a shorted Hf0.5Zr0.5O2-based FeCAP (Pca21 phase, (001) orientation) with CoSi2(001) electrodes terminated by silicon (8 cation planes thick, ordered alloy, fluorite-type CoSi2 strained to fit the film, abrupt single-domain model, polarization counted from cubic fluorite, with 1/2 N added for each outermost cation at its top interface, polarized toward the top interface, at the interface that the polarization points toward) was studied in r2SCAN+rVV10 (remark: not checked against measurements; the electrode is strained by up to 5.1%; the film reconstructed here), where its 2D density of Zr(film)···Si(electrode) close contacts equals 15.1 per nm², its minimum d(Zr–Si) across the interface (film Zr, electrode Si) equals 2.86 Å, its interatomic distance averaged over Zr(film)···Si(electrode) contacts equals 3.17 Å, its 2D density of Hf(film)···Si(electrode) close contacts equals 11.4 per nm², its minimum d(Hf–Si) across the interface (film Hf, electrode Si) equals 3.27 Å and its interatomic distance averaged over Hf(film)···Si(electrode) contacts equals 3.32 Å.